Simulation summary

r2SCAN+rVV10 gives K2UTeO7 in P2_1/c a D$_{calc}$ of 5.47 g/cm^3, an E$_{compound}$ − E$_{competing}$ phases of -52 meV per atom and a crystal binding energy relative to isolated atoms of 5.07 eV per atom.
HSE06 gives Bi$_{2}$Ca$_{3}$Ge$_{3}$O$_{12}$ in Ia-3d an E$_{form}$ of -2.04 eV per atom.
RPBE gives CuNi$_{2}$Sc$_{2}$(001) surface in Immm a DFT (RPBE) adsorption energy for H* of -0.40 eV, a *CO adsorption energy ΔE from RPBE of -1.588 eV and a H adsorption energy minus CO adsorption energy (RPBE) of 1.19 eV.
r2SCAN+rVV10 gives As$_{3}$Cd$_{2}$Ge$_{2}$Sb(201) surface in C2 a surface energy per unit area of 0.66 J/m².
HSE06 gives colquiriite-type CaF$_{6}$GaLi a theoretical direct band gap of 9.13 eV, a D$_{calc}$ of 3.47 g/cm^3 and an E$_{compound}$ − E$_{competing}$ phases of -18 meV per atom.
r²SCAN gives BiGaO$_{3}$(010) surface in Pcca (remark: may be polar) a surface energy per unit area of 1.99 J/m².
r²SCAN gives $\mathrm{P_{i}}$ in BeGaIr$_{2}$ in Fm-3m a P–host binding energy for a single guest atom of -3.08 eV, an excess volume of the cell with one added P atom over the pristine cell of 18.2 Å³ and a M$_{tot}$(host cell + one P atom) − M$_{tot}$(host cell) of 0.00 Bohr magnetons.
r²SCAN gives Hf$_{2}$Mn$_{3}$Ni(10-17) surface in R-3m a surface energy per unit area of 2.36 J/m².
r²SCAN predicts that Hg$_{12}$Mg$_{3}$RuS$_{16}$(110) surface in I-43m has a surface energy per unit area of 0.34 J/m².
HSE06 gives O$_{7}$Pr$_{3}$U in Cmcm (remark: 4f moments left out; the magnetic order is undecided) a max. atomic moment of 0.86 Bohr magnetons, a magnetization of 0.07 T and a min(E$_{non}$-FM) − E$_{FM}$ of 0.0 meV per magnetic atom.
r²SCAN gives CaSnO3 in C2/m a magnetization M of 0.00 μ_B/atom.
HSE06 gives MoO$_{3}$ (molybdenum trioxide) in Pbcn a magnetization M of 0.00 μ_B/atom.
r2SCAN+rVV10 predicts that Ag$_{2}$PbTe$_{3}$ in Immm has a bulk modulus B$_{0}$ of 58 GPa.
r²SCAN predicts that GeMnTi in P-62m has a D$_{calc}$ of 6.37 g/cm^3, an E$_{compound}$ − E$_{competing}$ phases of -95 meV per atom, a crystal binding energy relative to isolated atoms of 4.51 eV per atom and a N(E$_{F}$) of 0.36 per eV per atom.
r2SCAN+rVV10 with the RPA's correction predicts that neutral $\mathrm{V_{Te}}$ in InRbTe$_{2}$ in I4/mcm has a RPA-corrected tellurium vacancy formation energy of 2.47 eV.
r2SCAN+rVV10 gives HoBiSe3 in Pnma a cell volume per atom of 28.6 A^3/atom.